DFT results

formula & space group & case & method & surface energy [J/m2] \\
\hline
wurtzite indium(III) nitride(11-20) slab & P6₃mc & 7.1 Å film & SevenNet-0 (machine-learned potential) & 1.17 \\
SrCd₂Sb₂(11-20) slab & P-3m1 & 4.8 Å film & PET-OMat-S (machine-learned potential) & 0.37 \\